[r2SCAN] Ba2IrO6 in Fm-3m: mean atomic volume = 15.2 Å3/atom
[HSE06] Ru₅Co₂Ni₅ in C2/m, #12, on the lattice of Fe5Co2Ni5: density of states N(E) averaged over approximately EF ± 0.4 eV = 0.519 states/eV per atom, degree of spin polarisation around EF = -1.77 %, highest spin magnetic moment among all atomic sites = 2.122 Bohr magnetons